Simulation summary

compound, system, theory, remark, result
amorphous In-Zn-O with In:Zn = 1:1, "O atom (bonded to 3 In and 1 Zn; 3.40 Å from the defect) at an O vacancy (charge 0; the missing O was bonded to 2 In and 1 Zn; nearest metals Zn at 1.7 Å, In at 1.7 Å, In at 2.1 Å, In at 3.2 Å and In at 3.4 Å)", HSE06 on r²SCAN geometries, such values missed their lab check; a learned potential made the glass, NQCC C_Q for ¹⁷O -1.43 MHz
low-cristobalite SiO2 (101) facet terminated by single silanols at 4.9/nm², "Hf atom (in Cl2HfO; bonded to O and 2 Cl, and to 2 O of the surface) of the adsorbed product of the step O-HfCl3* + O → O-HfOCl2* + Cl (earlier: HfCl4 binds at O-H and loses Cl as HCl), adsorbate coverage of 0.61 per nm²", r²SCAN on r²SCAN+rVV10 geometries, the product may have lower forms, ground-state q_Bader(Hf) 2.49 e